Within r2SCAN, BaMg$_{6}$Ag$_{3}$Au [P$\bar{6}$m2, #187] is found to have a density of 5.417 g/cm³, a mean distance to the nearest neighbour of 2.877 Å, a lattice constant a of 7.956 Å, a lattice constant c of 4.494 Å, a mean distance from Ag to its 8 nearest neighbours of 2.901 Å and a mean distance from Au to its 8 nearest neighbours of 2.799 Å.

Co5NiAl6 [Immm] was studied in PBEsol, where its density equals 6.286 g/cm³, its mean distance to the nearest neighbour equals 2.442 Å, its lattice constant a equals 4.008 Å, its lattice constant b equals 5.648 Å, its lattice constant c equals 12.03 Å and its mean distance from Co to its 8 nearest neighbours equals 2.449 Å.

Within r2SCAN, AgAu$_{3}$Cu$_{2}$Ga$_{4}$ [Amm2, #38] is found to have a density of 11.48 g/cm³, a mean distance to the nearest neighbour of 2.548 Å, a lattice constant a of 4.904 Å, a lattice constant b of 4.906 Å, a lattice constant c of 13.28 Å and a mean distance from Ag to its 10 nearest neighbours of 2.800 Å.

Within HSE06, ordered BeZn$_{0.75}$Cd$_{0.25}$S$_{0.5}$Te$_{1.5}$ [Fmm2, #42] is found to have a density of 5.106 g/cm³, a mean distance to the nearest neighbour of 2.445 Å, a lattice constant a of 8.074 Å, a lattice constant b of 8.138 Å, a lattice constant c of 23.25 Å and a mean distance from Cd to its 4 nearest neighbours of 2.752 Å.

LiCd3Ti4Al4Ga4 [Fmm2] was studied in r2SCAN, where its density equals 5.853 g/cm³, its mean distance to the nearest neighbour equals 2.780 Å, its lattice constant a equals 7.868 Å, its lattice constant b equals 8.172 Å, its lattice constant c equals 16.28 Å and its mean distance from Cd to its 12 nearest neighbours equals 2.862 Å.

ordered Li$_{2}$RhAl$_{0.5}$Ga$_{0.5}$ [P$\bar{4}$m2, #115] was studied in r2SCAN, where its density equals 5.214 g/cm³, its mean distance to the nearest neighbour equals 2.557 Å, its mean distance from Ga to its 8 nearest neighbours equals 2.569 Å and its mean distance from Al to its 8 nearest neighbours equals 2.582 Å.

Within HSE06, ordered MgPbTe₀.₅S₀.₅Se [P-1, triclinic] is found to have a density of 6.347 g/cm³, a mean distance to the nearest neighbour of 2.804 Å, a lattice constant a of 7.348 Å, a lattice constant b of 8.202 Å, a lattice constant c of 8.228 Å and a mean distance from S to its 6 nearest neighbours of 2.932 Å.

Within r2SCAN, Hf$_{3}$Pb [P6$_{3}$/mmc, #194] is found to have a density of 14.03 g/cm³, a mean distance to the nearest neighbour of 3.114 Å, a lattice constant a of 6.290 Å, a lattice constant c of 5.131 Å and a mean distance from Pb to its 12 nearest neighbours of 3.151 Å.

Within PBEsol, K$_{2}$PtI$_{3}$Br [Amm2, #38] is found to have a density of 4.489 g/cm³, a mean distance to the nearest neighbour of 2.783 Å, a lattice constant a of 4.542 Å, a lattice constant b of 10.55 Å, a lattice constant c of 11.33 Å and a mean distance from Br to its nearest neighbour of 2.470 Å.

Within HSE06, ordered HgSi$_{0.5}$Ge$_{0.5}$O$_{3}$ [R$\bar{3}$, #148] is found to have a density of 9.878 g/cm³, a mean distance to the nearest neighbour of 1.921 Å, a lattice constant a of 5.198 Å, a lattice constant c of 12.89 Å, a mean distance from Ge to its 6 nearest neighbours of 1.931 Å and a mean distance from Si to its 6 nearest neighbours of 1.830 Å.

NbVS6 [P-1] was studied in rev-vdW-DF2, where its density equals 3.831 g/cm³, its mean distance to the nearest neighbour equals 2.212 Å, its lattice constant a equals 4.911 Å, its lattice constant b equals 6.627 Å, its lattice constant c equals 9.022 Å and its mean distance from Nb to its 8 nearest neighbours equals 2.551 Å.

Within PBEsol, ZnPb$_{3}$S$_{4}$ [P$\bar{1}$, #2] is found to have a density of 7.269 g/cm³, a mean distance to the nearest neighbour of 2.631 Å and a mean distance from Zn to its 6 nearest neighbours of 2.624 Å.